| crystal | space group | case | functional | result |
|---|---|---|---|---|
| YCoTi2N4 | P21/m | - | r2SCAN | density ρ 6.09 g/cm^3; cohesive energy 6.15 eV/atom; DOS at E_F 0.181 per eV per atom |
| NbNi2Pd9 | P-3m1 | - | r2SCAN | magnetization M 0.00 μB per atom |
| Nb2 O5 V1 | Pca2₁ | - | r2SCAN+U | volume 11.5 Å3/atom |
| Ca1 Pb2 Sn1 Te4 | P4/mmm | - | r2SCAN with spin-orbit coupling | E_inv (r2SCAN, negative for inverted bands) -0.41 eV |
| V2MnBiPo2 | P-3m1 | - | r2SCAN | self-consistent r2SCAN anisotropy field -38.5 T; hardness parameter κ from self-consistent r2SCAN calculations 0.00; theoretical limit of the maximum energy product (self-consistent r2SCAN) 0 kJ/m³; magnetic polarization (J = μ_0M) from r2SCAN 0.32 T |
| Cu1 Ni3 O4 | Cmmm | - | HSE06 | theoretical direct band gap 3.10 eV; density ρ 6.81 g/cm^3; E_hull (compound itself excluded from the hull) 38 meV atom⁻¹ |
| LiBe4In4Al5Si6N20 | Pc | - | HSE06 | theoretical band-gap energy 4.49 eV |
| ThScIr2 | Fm-3m | - | r2SCAN | volume 20.1 Å3/atom |
| Ge1 Ra1 Te4 Tl2(110) slab | I4̄2m | - | r2SCAN | surface energy 0.15 J/m^2 |
| F1 Rb3 S2 | R3̄c | - | r2SCAN+rVV10 | density ρ 3.31 g/cm^3; E_hull (compound itself excluded from the hull) 13 meV atom⁻¹; cohesive energy 3.28 eV/atom |
| Be4 N4 Zr1 | I4/m | - | r2SCAN | bulk elastic modulus 234 GPa |
| SrIn2Ge6As2 | P-3m1 | - | r2SCAN | density ρ 5.38 g/cm^3; cohesive energy 3.57 eV/atom; DOS at E_F 0.007 per eV per atom |
| S1 Se1 Zr1 | P2₁/m | - | r2SCAN+rVV10 | ΔH_f -1.68 eV/atom |
| As3 S6 Sc7 | P3̄1m | - | r2SCAN+rVV10 | volume 20.9 Å3/atom |
| Ca1 N1 Te1 Y1 | R3m | - | r2SCAN+rVV10 | volume 21.5 Å3/atom |
| MgHg3O4 | C2/m | - | r2SCAN+rVV10 | density ρ 10.02 g/cm^3; E_hull (compound itself excluded from the hull) 58 meV atom⁻¹; cohesive energy 2.96 eV/atom |
| Ac4 Ag1 Ge1 P3 | R3m | - | r2SCAN+rVV10 | volume 29.9 Å3/atom |
| Ti1 W3 | Fm3̄m | - | r2SCAN | ΔH_f -0.04 eV/atom |
| N5 Sc3 W1 | P1̄ | - | r2SCAN | volume 12.4 Å3/atom |
| L21 Rh₂MnSn | - | - | r2SCAN | ΔH_f -0.60 eV/atom |
| Ba2MoSnAs4 | P21 | - | r2SCAN | volume 28.9 Å3/atom |
| Na3BI6 | C2/m | - | diffusion Monte Carlo on cohesion (with LDA's fixed nodes) | cohesive energy E_coh from diffusion quantum Monte Carlo 2.62 eV/atom |
| BaLaNiRuO6 | R3 | - | r2SCAN | largest atomic magnetic moment 1.61 Bohr magnetons; saturation magnetisation μ_0M_s 0.00 T; energy advantage of parallel spin alignment over the best alternative arrangement -29 meV per magnetic atom |
| As3 Cr2 In1 | P6̄m2 | - | r2SCAN+rVV10 | magnetization M 0.00 μB per atom |
| Co5 Na12 Sn31 | C2 | - | r2SCAN | volume 27.8 Å3/atom |
| Ga5 Ni1 Si1 Sr2 | Cmcm | - | r2SCAN | density ρ 5.63 g/cm^3; E_hull (compound itself excluded from the hull) 49 meV atom⁻¹; cohesive energy 3.50 eV/atom; DOS at E_F 0.34 per eV per atom |
| YCuTeS | P21/c | - | r2SCAN+rVV10 | volume 21.4 Å3/atom |
| Co1 Ir1 O3 | Pmn2₁ | - | r2SCAN+U | density ρ 8.98 g/cm^3; E_hull (compound itself excluded from the hull) 25 meV atom⁻¹; DOS at E_F 0.30 per eV per atom |
| N2 Zn1 Zr1 | Pna2₁ | - | r2SCAN | volume 13.6 Å3/atom |
| Co4 Ge1 Si1 | Pbam | double counting: fixed, bands: pbesol, kelvin: 600 | PBEsol+DMFT at 600 K with a fixed double counting, paramagnetic | paramagnetic DMFT band gap 0.0 eV; largest screened local moment along one axis from paramagnetic DMFT 1.50 Bohr magnetons; largest single-axis instantaneous local moment from dynamical mean-field theory 1.79 Bohr magnetons |
| nickel metaborate (NiB₂O₄) | C2/c | - | r2SCAN+DMFT at 600 K, paramagnetic | largest single-axis instantaneous local moment from dynamical mean-field theory 1.92 Bohr magnetons; largest screened local moment along one axis from paramagnetic DMFT 1.89 Bohr magnetons; E_g (DMFT, paramagnetic) 6.0 eV |
| Ag2Sn2Te3 | P21/c | - | r2SCAN+rVV10 | magnetization M 0.00 μB per atom |